{"formula": "Ge on (001)-oriented Si0.25Ge0.75 with C occupying Ge or Si lattice sites at the interface", "case": "1.59×10¹⁴/cm²", "xc": "r2SCAN", "remark": "the alloy is an ordered stand-in", "segregation energy (from the interior of Si0.25Ge0.75) [eV]": -0.02, "segregation energy (from the interior of Ge) [eV]": -0.13, "partition energy (inside Ge less inside Si0.25Ge0.75) [eV]": 0.11, "shift of the band offsets (Ge less Si0.25Ge0.75) [eV]": -0.01}
{"formula": "tin replacing germanium or silicon at the interface of CoSi2(001) on Si0.5Ge0.5(001)", "case": "1.62×10¹⁴/cm²", "xc": "r2SCAN", "remark": "the contact is strongly strained; an idealized interface; this method failed its lab check", "segregation energy (from the interior of Si0.5Ge0.5) [eV]": -0.04, "segregation energy (from the interior of CoSi2) [eV]": -0.95, "partition energy (inside CoSi2 less inside Si0.5Ge0.5) [eV]": 0.91}
{"formula": "SiO2/Si(001) abrupt interface with Hf substituted for Si", "case": "0.42×10¹⁴/cm²", "xc": "r2SCAN", "remark": "an idealized interface; this method failed its lab check", "segregation energy (from the interior of Si) [eV]": -3.85, "potential step from the dopant (rise of SiO2's bands against Si's) [eV]": -0.09}
{"formula": "interstitial F at the C49-TiSi2(010)/Si0.5Ge0.5(001) interface", "case": "1.62×10¹⁴/cm²", "xc": "HSE06", "remark": "another sort of site lies lower; an idealized interface; the same calculation in r2SCAN failed its lab check", "segregation energy (from the interior of Si0.5Ge0.5) [eV]": -1.82, "segregation energy (from the interior of C49-TiSi2) [eV]": -3.62, "partition energy (inside C49-TiSi2 less inside Si0.5Ge0.5) [eV]": 1.79, "shift of the electron barrier (doped less clean) [eV]": -0.02}
{"formula": "O_i at the Si0.75Ge0.25/Si(110) heterointerface", "case": "1.19×10¹⁴/cm²", "xc": "r2SCAN", "remark": "the alloy is an ordered stand-in", "segregation energy (from the interior of Si) [eV]": -0.11, "segregation energy (from the interior of Si0.75Ge0.25) [eV]": -0.01, "partition energy (inside Si0.75Ge0.25 less inside Si) [eV]": -0.10, "shift of the band offsets (Si0.75Ge0.25 less Si) [eV]": -0.01}
{"formula": "Sn substituting for Ge or Si at the interface between Si0.5Ge0.5 and the Ge(001) substrate", "case": "1.55×10¹⁴/cm²", "xc": "r2SCAN", "remark": "the alloy is an ordered stand-in", "segregation energy (from the interior of Ge) [eV]": -0.02, "segregation energy (from the interior of Si0.5Ge0.5) [eV]": -0.04, "partition energy (inside Si0.5Ge0.5 less inside Ge) [eV]": 0.02, "shift of the band offsets (Si0.5Ge0.5 less Ge) [eV]": 0.00}
{"formula": "Cd substituting for Ga or In at the In0.25Ga0.75As/GaAs(001) interface", "case": "0.78×10¹⁴/cm²", "xc": "r2SCAN", "segregation energy (from the interior of GaAs) [eV]": -0.16, "segregation energy (from the interior of In0.25Ga0.75As) [eV]": 0.07}
{"formula": "interfacial B impurity occupying the Al, Ga or In site in the In0.5Al0.5As-on-In0.5Ga0.5As(001) heterostructure", "case": "1.44×10¹⁴/cm²", "xc": "HSE06", "segregation energy (from the interior of In0.5Ga0.5As) [eV]": 0.00, "segregation energy (from the interior of In0.5Al0.5As) [eV]": -0.07, "partition energy (inside In0.5Al0.5As less inside In0.5Ga0.5As) [eV]": 0.07, "shift of the band offsets (In0.5Al0.5As less In0.5Ga0.5As) [eV]": 0.00}
{"formula": "Li_i at the Si0.5Ge0.5/Si(001) heterointerface", "case": "1.69×10¹⁴/cm²", "xc": "HSE06", "remark": "the alloy is an ordered stand-in", "segregation energy (from the interior of Si) [eV]": -0.06, "segregation energy (from the interior of Si0.5Ge0.5) [eV]": 0.00, "partition energy (inside Si0.5Ge0.5 less inside Si) [eV]": -0.06}
{"formula": "P in place of Si at the interface of C54-TiSi2(111) on Si(001)", "case": "1.12×10¹⁴ per cm²", "xc": "HSE06", "remark": "the reference site may not be converged; an idealized interface; the same calculation in r2SCAN failed its lab check", "segregation energy (from the interior of Si) [eV]": -1.18, "segregation energy (from the interior of C54-TiSi2) [eV]": -0.28, "partition energy (inside C54-TiSi2 less inside Si) [eV]": -0.90}
{"formula": "Sb incorporated on the As sublattice at the In0.5Al0.5As-on-In0.5Ga0.5As(001) interface", "case": "1.44×10¹⁴/cm²", "xc": "HSE06", "segregation energy (from the interior of In0.5Ga0.5As) [eV]": 0.00, "segregation energy (from the interior of In0.5Al0.5As) [eV]": -0.12, "partition energy (inside In0.5Al0.5As less inside In0.5Ga0.5As) [eV]": 0.12, "shift of the band offsets (In0.5Al0.5As less In0.5Ga0.5As) [eV]": 0.00}
{"formula": "Zn in place of Ga at the interface of Pt(001) on GaN(0001)", "case": "1.42×10¹⁴ per cm²", "xc": "r2SCAN", "remark": "the reference site may not be converged; a lone dopant may differ; an idealized interface; this method failed its lab check on Si and Ge", "segregation energy (from the interior of GaN) [eV]": -0.76}
{"formula": "Ge(001)/NiGe(001) heterointerface with B atoms occupying Ge sites", "case": "1.03×10¹⁴/cm²", "xc": "HSE06", "remark": "another sort of site lies lower; the contact is strongly strained; an idealized interface; the same calculation in r2SCAN failed its lab check", "segregation energy (from the interior of Ge) [eV]": -0.46, "segregation energy (from the interior of NiGe) [eV]": -0.96, "partition energy (inside NiGe less inside Ge) [eV]": 0.50}
{"formula": "Al0.25Ga0.75As/GaAs(001) heterojunction with an interfacial Cl interstitial", "case": "1.56×10¹⁴/cm²", "xc": "HSE06", "segregation energy (from the interior of Al0.25Ga0.75As) [eV]": -0.04, "shift of the band offsets (Al0.25Ga0.75As less GaAs) [eV]": 0.04}
{"formula": "antimony substituted for germanium or silicon at the interface of Si0.5Ge0.5 grown on Si(111)", "case": "1.95×10¹⁴/cm²", "xc": "r2SCAN", "remark": "the alloy is an ordered stand-in", "segregation energy (from the interior of Si) [eV]": 0.01, "segregation energy (from the interior of Si0.5Ge0.5) [eV]": -0.07, "partition energy (inside Si0.5Ge0.5 less inside Si) [eV]": 0.08}
{"formula": "Pt_Ti at the TiSi(111)/Si(001) interface", "case": "1.12×10¹⁴/cm²", "xc": "HSE06", "remark": "another sort of site lies lower; a nearly equal site gives another shift; an idealized interface; the same calculation in r2SCAN failed its lab check", "segregation energy (from the interior of TiSi) [eV]": -1.02, "shift of the electron barrier (doped less clean) [eV]": -0.05}